First-principles data

C6H4Cl3N (P21) by r2SCAN+rVV10 shifted to the HSE06 gap → energy at which direct absorption first reaches 1 per micrometre 4.25 eV, calculated absorption onset energy minus bandgap 0.14 eV, energy at which direct absorption first reaches 10 per micrometre 4.45 eV, α at 589 nm (direct transitions only) 0.00 per μm, ideal PCE at 0.5 μm absorber thickness (direct transitions only) 0.0 %
Pd4Pt3Zn (C2/m, No. 12) by r2SCAN meta-GGA → size of the spin moment per palladium atom with spin-orbit interaction included 0.00 μB, size of the spin moment per platinum atom with spin-orbit interaction included 0.00 μB, net spin magnetisation including spin-orbit coupling 0.00 μB per formula unit
Ba2ScAlTe5 (Cmc21) by r2SCAN+rVV10 → energy above the convex hull 7 meV per atom, cohesive energy 4.29 eV atom⁻¹, crystal density 5.29 g/cm³, formation enthalpy with spin-orbit coupling -1.514 eV atom⁻¹
P4O7Se (P-1) by r2SCAN+rVV10 → hole effective mass m_h* at 19° to the [110] axis 2.3 m0, hole effective mass m_h* at 5° to the [1−1−1] axis 4.8 m0, hole effective mass m_h* at 10° to the [1−11] axis 8.7 m0
CoGe13Si17P (Pm, No. 6) by r2SCAN meta-GGA → Drude plasma frequency 1.46 eV, √⟨v_F²⟩ 6.09 ×10⁵ m/s, ρ·λ 147 ×10⁻¹⁶ Ω m², lowest plasma frequency ω_p 0.02 eV, ħω_p (max) 2.15 eV, ρ × λ (best axis) 69.2 ×10⁻¹⁶ Ω m²
Ge3As2P (C2/m, No. 12) by r2SCAN+rVV10 → density-of-states mass m_d* for holes 1.3 m0, effective density of states in the valence band at 300 K 3.8e+19 per cm³, VB1–VB2 splitting 0.26 eV
SrAgF4 (C2/m) by HSE06 hybrid DFT → calculated VBM–CBM gap 3.06 eV
AgSb4Te7 (P-3m1) by r2SCAN+rVV10 → Drude plasma frequency 2.02 eV, √⟨v_F²⟩ 3.66 ×10⁵ m/s, ρ·λ 47.8 ×10⁻¹⁶ Ω m², lowest plasma frequency ω_p 1.39 eV, ħω_p (max) 2.27 eV, ρ × λ (best axis) 39.4 ×10⁻¹⁶ Ω m²
perovskite TlCrO3 by r2SCAN+U → elastic constant C44 84.6 GPa, elastic constant C55 98.0 GPa, elastic constant C66 83.5 GPa
C13H13NO4 (P-1, No. 2) by r2SCAN with spin–orbit coupling → valence-band spin splitting 0.00 meV, valence-band spin-splitting coefficient α 0.00 eV Å, CB spin splitting 0.00 meV, linear spin-splitting coefficient of the conduction band 0.00 eV Å
MgPd4Pt4 (I4/mmm, No. 139) by r2SCAN meta-GGA (remark: metallic, and in good metals electrons carry most of the heat) → K/G 2.88, longitudinal speed of sound 4.43 km s⁻¹, transverse speed of sound 2.16 km s⁻¹, mean sound velocity v_m 2.43 km s⁻¹, T_Debye 292 K, κ_min 0.80 W/(m·K)
La3Pt4Ge6 (P2_1/m, No. 11) by r2SCAN meta-GGA → volume per atom 20.3 Å³ per atom
Tl4Si5O12 (C2/c, No. 15) by r2SCAN shifted to the HSE06 gap → static refractive index n(0) 1.83, high-frequency dielectric constant ε_∞ 3.34, 589 nm refractive index 1.88, double refraction at long wavelengths 0.018, birefringence Δn at 589 nm 0.023, Abbe no. 23
LaY3Ag4 (P4/mmm, No. 123) by r2SCAN meta-GGA → ε_2^inter(3 eV) 6.4, ε_2^inter(5 eV) 5.7
CaGdNi2P2 (P6_3/mmc, No. 194) by r2SCAN meta-GGA → volume per atom 17.5 Å³ per atom
SrAg10Zn2 (Fmmm, No. 69) by r2SCAN meta-GGA → average Bader volume of Sr 19.0 Å3, average Bader volume of Ag 19.4 Å3, average Bader volume of Zn 14.5 Å3
K2ZnSbH (P21/m) by r2SCAN+rVV10 → average QTAIM charge of K 0.77 e, average QTAIM charge of Zn 0.23 e, average QTAIM charge of Sb -1.20 e, average QTAIM charge of H -0.57 e
Na2ZnSiS4 (I-4, No. 82) by r2SCAN meta-GGA → minimum Si–S interatomic distance 2.13 Å, minimum Zn–S interatomic distance 2.33 Å, minimum Na–S interatomic distance 2.72 Å
ThTc2Si2 (I4/mmm, No. 139) by r2SCAN meta-GGA → minimum Tc–Si interatomic distance 2.42 Å, minimum Th–Tc interatomic distance 3.24 Å
C5H11O6P (P-1, No. 2) by r2SCAN+rVV10 → elastic constant C45 -0.7 GPa, elastic constant C46 -2.0 GPa, elastic constant C56 -0.3 GPa
MnCoB2 (Amm2, No. 38) by r2SCAN meta-GGA → CIE 1976 lightness 77, a* value 0.00, CIELAB b* 3, colour coordinate C* (CIELAB) 3
BiScO4 (Cmmm, No. 65) by r2SCAN meta-GGA → band gap pressure coefficient 35.3 meV/GPa, calculated slope of E_g versus the natural logarithm of volume -5.72 eV, calculated logarithmic volume derivative of the minimum direct bandgap -5.72 eV, bulk modulus (K) 162 GPa
TlHoF6 (R-3, No. 148) by r2SCAN shifted to the HSE06 gap → static refractive index n(0) 1.44, high-frequency dielectric constant ε_∞ 2.08, 589 nm refractive index 1.45, double refraction at long wavelengths 0.001, birefringence Δn at 589 nm 0.001, Abbe no. 58
Sc3Zr2Sb3 (P6_3/mcm, No. 193) by r2SCAN meta-GGA → average QTAIM charge of Sc 1.33 e, average QTAIM charge of Zr 0.94 e, average QTAIM charge of Sb -1.96 e
Sr2Pd3 (Immm) by r2SCAN meta-GGA → real part of the dielectric constant at a wavelength of 633 nm 2.5, imaginary part of the dielectric function at 633 nm 13
K3Y2NpS6 (C2/m) by r2SCAN+rVV10 shifted to the HSE06 gap → calculated absorption onset energy minus bandgap 0.13 eV, energy at which direct absorption first reaches 10 per micrometre 2.63 eV, α at 589 nm (direct transitions only) 0.038 per μm, ideal PCE at 0.5 μm absorber thickness (direct transitions only) 18.0 %
Rb7EuFe6O2(PO4)8 (P-1) by r2SCAN+U → conduction-band density-of-states effective mass 11 m0, N_C (300 K) 9.2e+20 per cm³, energy separation to the next conduction band of the same spin 2.34 eV, energy distance to the bottom of the conduction band of opposite spin 2.08 eV, density-of-states mass m_d* for holes 10 m0, effective density of states in the valence band at 300 K 7.9e+20 per cm³
SrPd4SbP2 (P4/mmm, No. 123) by r2SCAN meta-GGA → bare intraband plasma frequency ħω_p 4.89 eV, lowest of the three principal unscreened plasma energies 4.56 eV, ħω of the lowest plasmon 14.09 eV, localised surface plasmon Q factor (−ε_1/ε_2) for 633 nm light 0.46, solar absorptance α_s (opaque) 44 %, T_lum (film thickness 10 nm) 52 %
α-nickel(II) molybdate by r2SCAN+U → shear modulus 51.6 GPa, Young's modulus 138 GPa, negative ratio of transverse to axial strain 0.33, crystal density 4.92 g/cm³, bulk modulus (K) 136 GPa, universal elastic anisotropy (A_U) 0.39
Ca4Bi6O13 (Amm2) by r2SCAN meta-GGA → K/G 2.22, longitudinal speed of sound 3.79 km s⁻¹, transverse speed of sound 2.01 km s⁻¹, mean sound velocity v_m 2.24 km s⁻¹, T_Debye 264 K, κ_min 0.68 W/(m·K)
Hf2BBi (P6_3/mmc, No. 194) by r2SCAN meta-GGA → ε_2^inter(3 eV) 11, ε_2^inter(5 eV) 9.8
Na3LiU2S6 (C2/m, No. 12) by r2SCAN meta-GGA → size of the spin moment per uranium atom with spin-orbit interaction included 1.78 μB, net spin magnetisation including spin-orbit coupling 3.76 μB per formula unit